Computed values

With HSE12s, we obtain for orthorhombic ordered AgTe0.5S0.5(100) (Cmc21) (thickness t = 11.1 Å) (remark: doubtful: this k-mesh is coarse for a metal) an ionization energy of 5.36 eV.

With HSE, we obtain for tetragonal CdHg2ZnS4(100) (I-42m) (thickness t = 5.7 Å) an ionization energy of 6.87 eV.

Calculations on a sheet of InRhF6 (C2/m) (3 layers) with HSE06+D3 yield an ionization energy of 8.98 eV.

With HSE12s+SOC, we obtain for trigonal GaBNP(11-20) (P3m1) (thickness t = 6.4 Å) an ionization energy of 5.80 eV.